r²SCAN run on triclinic Lu₄Zr₃O₁₂ in #2, temp. 600 K finished: phonon frequency below which 50% of the heat is carried = 53 1/cm, phonon frequency below which 90% of the heat is carried = 190 1/cm
r2SCAN with spin–orbit coupling run on hexagonal BaAgAs in #194, n-type carriers (remark: The undoped crystal's own electrons and holes change the coefficient by 10 μV/K or more up to 10¹⁸ per cm³ at 600 K and up to 10¹⁹ at 900 K, and the second set's often at heavier doping and lower temperature too. Those values, of which some even have their sign reversed, hang on the gap, and on giving electrons and holes the same relaxation time. r2SCAN usually makes a gap too narrow. HSE06 gives these bands a gap of 0.65 eV) finished: thermoelectric power at 900 K and a carrier density of 1e+18 cm⁻³ = 39 uV/K, thermoelectric power at 900 K and a carrier density of 1e+19 cm⁻³ = -268 uV/K, thermoelectric power at 900 K and a carrier density of 1e+20 cm⁻³ = -312 uV/K, thermoelectric power at 900 K and a carrier density of 1e+21 cm⁻³ = -156 uV/K